First-principles data

Crystal & Space group & Case & Method & Remark & Energy of substitution [eV] \\
\hline
W3Mo & Fm-3m & Ta at the W position (next to 8 W), 1/24 substitution & HSE06 & doubtful & -0.47 \\
famatinite Cu3SbS4 & I-42m & Ta at the Sb position, 1/4 substitution & r²SCAN+SOC & doubtful: it includes the strain energy of another functional's geometry & -2.77 \\
L21 TiCu2Al & - & Ca at the Ti position, 1/8 substitution & r²SCAN & - & 0.80 \\
ScCoZn & P31m & Pt at the Co position (next to 6 Sc and 3 Zn), 1/9 substitution & HSE06 & - & -2.89 \\
Ni5Al3 & Cmmm & Mn at the Ni position (next to 4 Al and 8 Ni), 1/20 substitution & r²SCAN & - & 0.24 \\
Ta2Pd3 & I4/mmm & vanadium at the Ta position, 1/10 substitution & PET-OMat-S (machine-learned potential) & - & 0.30 \\
Ni2Ge & P63/mmc & Bi substituting for Ge, 1 in 12 & PBEsol & - & 2.26 \\
Ba3Rh4Sn4 & I-42m & Ga at the Sn position, 1/12 substitution & r²SCAN & - & 0.28 \\
CaZnIn & P31m & Ni at the Zn position, 1/9 substitution & PET-OMat-S (machine-learned potential) & - & 0.29 \\
Zn2Ga & I4/mmm & Cd substituting for Ga, 1 in 9 & HSE06 & - & 0.10 \\
BaSc2Pt2 & I4/mmm & Ti at the Sc position, 1/10 substitution & PET-OMAD-S (machine-learned potential) & - & 0.76 \\
SrLaCu2As2 & P-3m1 & Ta substituting for Sr, 1 in 4 & PET-OMat-S (machine-learned potential) & - & 4.10 \\
Rb2MgCdF6 & Fm-3m & Zn at the Cd position, 1/4 substitution & PBEsol & - & -0.34 \\
BaPt4B4 & I4/m & Al at the B position, 1/12 substitution & PBEsol & - & -0.32 \\
Ta7Ir6 & R-3m & W at the Ta position (15-fold site), 1/28 substitution & r²SCAN & - & 1.01 \\
chalcopyrite copper aluminum diselenide & - & Sn at the Cu position, 1/10 substitution & r²SCAN+D3(BJ)-ATM+SOC & doubtful: it includes the strain energy of another functional's geometry & 2.97 \\